Calculated properties

1. SnGeSTe in Pm: GGA-PBEsol lowest zone-center optical phonon frequency (negative if imaginary) 54.31 cm^-1
2. orthorhombic PbCu$_{2}$O$_{3}$ in #65, using the BaCu$_{2}$O$_{3}$ cell parameters: MACE-MPA-0 (machine-learned potential) lowest zone-center optical phonon frequency (negative if imaginary) -194.4 cm^-1
3. monoclinic distrontium diphosphate (Sr$_{2}$P$_{2}$O$_{7}$) in #12: MACE-MPA-0 (machine-learned potential) lowest zone-center optical phonon frequency (negative if imaginary) 58.94 cm^-1
4. HfZr2Cu in P4/mmm: r²SCAN lowest zone-center optical phonon frequency (negative if imaginary) 96.49 cm^-1
5. trigonal K$_{3}$HCl$_{2}$ in #164, under uniaxial strain of -0.75% in the [11$\bar{2}$0] direction: GGA-PBEsol lowest zone-center optical phonon frequency (negative if imaginary) 66.20 cm^-1, mean high-frequency relative permittivity 2.514, orientationally averaged refractive index in the long-wavelength limit 1.586
6. rhombohedral Be$_{2}$CdZn$_{2}$Se$_{5}$ in #160: r²SCAN lowest zone-center optical phonon frequency (negative if imaginary) 34.21 cm^-1, mean high-frequency relative permittivity 6.116, orientationally averaged refractive index in the long-wavelength limit 2.473
7. delta′-Ti2N in I41/amd, -3% biaxial strain in the (100) plane: r²SCAN lowest zone-center optical phonon frequency (negative if imaginary) 222.4 cm^-1
8. monoclinic MgAuAl$_{4}$ in #12: r²SCAN lowest zone-center optical phonon frequency (negative if imaginary) 63.17 cm^-1
9. hexagonal Nb$_{4}$GaGeC$_{2}$ in #187: PET-OMat-S (machine-learned potential) lowest zone-center optical phonon frequency (negative if imaginary) 88.09 cm^-1
10. trigonal InAl$_{3}$P$_{3}$Bi in #156, P = 3 GPa: PET-MAD-S 1.6 (machine-learned potential) lowest zone-center optical phonon frequency (negative if imaginary) 39.81 cm^-1
11. monoclinic magnesium metagermanate (MgGeO$_{3}$) in #11, under biaxial strain of +3.6% in the (001) plane: SevenNet-0+D3(BJ) (machine-learned potential) lowest zone-center optical phonon frequency (negative if imaginary) 80.79 cm^-1
12. tetragonal Y$_{8}$Si$_{5}$C in #82, under biaxial strain of +1.2% in the (001) plane: PET-OMat-S (machine-learned potential) lowest zone-center optical phonon frequency (negative if imaginary) 11.00 cm^-1
13. monoclinic Mg$_{6}$IrRh$_{2}$Cu$_{3}$ in #12, P = 12 GPa: r²SCAN lowest zone-center optical phonon frequency (negative if imaginary) 69.40 cm^-1
14. MgAgAs-type TiPtGe: GGA-PBEsol lowest zone-center optical phonon frequency (negative if imaginary) 198.6 cm^-1, mean high-frequency relative permittivity 19.17, orientationally averaged refractive index in the long-wavelength limit 4.379, n$_{e}$ − n$_{o}$ 0.000
15. WRu2Ni in P4/mmm: HSE lowest zone-center optical phonon frequency (negative if imaginary) 104.6 cm^-1
16. Pb7Sn3 in C2/m, on the lattice of In7Sn3: r²SCAN lowest zone-center optical phonon frequency (negative if imaginary) 16.01 cm^-1